Calculated properties

At the DFT (PBEsol) level, LaHgPO in P4/nmm, No. 129 (remark: doubtful: the gap is so narrow that the bands may be inverted) shows an electron band mass of 0.24 mₑ.
At the SCAN level, La2RhNiB2N2 in P-4m2, No. 115 shows an average volume per atom of 13.3 Å3/atom.
At the Hartree-Fock level, Cs2SeSO5 in P1, No. 1 (remark: doubtful: it includes the strain energy of another functional's geometry) shows a ΔE_mix vs. P1 Cs2Se2O5 and P1 Cs2S2O5 of 6.713 meV/atom.
According to r2SCAN meta-GGA, Ca2HfZrGe2O10 in P-1 (remark: doubtful: the cells may differ in a second way, such as a distortion that only some of them made, so their differences needn't come from the stated change) has a maximum zone-centre phonon frequency ω_max of the modelled cell of 864.9 1/cm.
At the DFT (PBEsol) level, Ga2AlBP4 in R3m, No. 160 (-2.25% biaxial strain in the (11-20) plane) (remark: doubtful) shows a mean clamped-ion dielectric constant of 10.17 and a polarization-averaged long-wavelength refractive index of 3.189.
According to r2SCAN meta-GGA, β-ZnMoO4 (-1.5% biaxial strain in the (100) plane) has a calculated minimum vertical band gap of 2.603 eV. Experimentally, unstrained ZnMoO4 (wolframite, P2/c) has a band gap of 3.22 eV.
At the r2SCAN meta-GGA level, Hf3ZrV2N6 in P-6m2 shows an average volume per atom of 10.7 Å3/atom.
According to r2SCAN0, KMgAgTe2 in I-4m2 has a calculated band-gap energy of 3.22 eV.
According to PET-OMat-S (machine-learned potential), LaScGa2 in P4/mmm, No. 123 has a c44 of 49.79 GPa and a Hill-averaged Poisson ratio of 0.340.
At the HSE06+D3(BJ) level, La2IrNi in R3m, No. 160 shows an average volume per atom of 25.5 Å3/atom.
According to r2SCAN meta-GGA, TiCo5 in Cmmm, No. 65 (remark: doubtful) has an average volume per atom of 11.4 Å3/atom.
According to r2SCAN meta-GGA, MnW3V8 in P-4m2, No. 115 has a DOS within ~0.4 eV of EF of 0.719 states/eV per atom, a spin polarization near the Fermi level of 35.90 %, a maximum zone-centre phonon frequency ω_max of the modelled cell of 440.7 1/cm, a largest local magnetic moment (spin contribution) of 3.537 Bohr magnetons and a ΔE_mix vs. Fd-3m WV2 and Fd-3m MnV2 of 28.72 meV/atom.